Computed values

r²SCAN gives the 193Ir Mössbauer spectrum of orthorhombic CaMg4Ir in Pmma a δ(Ir) relative to metallic Ir of 1.22 mm/s.
r²SCAN predicts that the 193Ir Mössbauer spectrum of monoclinic Y6IrS5 in C2/m has a δ(Ir) relative to metallic Ir of 3.40 mm/s.
r²SCAN predicts that the 193Ir Mössbauer spectrum of orthorhombic IrSe2 in Pnma has a δ(Ir) relative to metallic Ir of -0.54 mm/s.
r²SCAN predicts that the 193Ir Mössbauer spectrum of tetragonal YRuIr2B in P4/mmm has a δ(Ir) relative to metallic Ir of 0.05 mm/s.
r²SCAN predicts that the 193Ir Mössbauer spectrum of tetragonal Tm5Ir4Ge10 in P4/mbm has a δ(Ir) relative to metallic Ir of -0.03 mm/s.
r²SCAN predicts that the 193Ir Mössbauer spectrum of orthorhombic Y5Rh2Ir in Pbam has a δ(Ir) relative to metallic Ir of 3.36 mm/s.
r²SCAN predicts that the 193Ir Mössbauer spectrum of monoclinic Y4Ir2InGe4 in C2/m has a δ(Ir) relative to metallic Ir of -0.45 mm/s.
r²SCAN gives the 193Ir Mössbauer spectrum of orthorhombic TaNiIr in Cmcm a δ(Ir) relative to metallic Ir of 2.04 mm/s.